DFT results

YFe₃Ni₂ in P6/mmm, #191, neutral vacant Y site, 36-atom cell by GGA-PBEsol -> density of states within about 0.4 eV of the Fermi level 1.130 states/eV per atom, spin polarisation near the Fermi level -37.09 %, net spin moment of the cell 45.54 μB, largest spin moment on one atom 2.357 μB
beta-TiCu₄(100) surface, 8.9 Å film by LDA -> density of states within about 0.4 eV of the Fermi level 0.606 states/eV per atom
Zr4NiCu in P4/mcc, neutral Cu vacancy, 24-atom cell by r²SCAN -> density of states within about 0.4 eV of the Fermi level 1.107 states/eV per atom
LaAgCuZn₃ in P6̄m2, #187 by r²SCAN -> density of states within about 0.4 eV of the Fermi level 0.471 states/eV per atom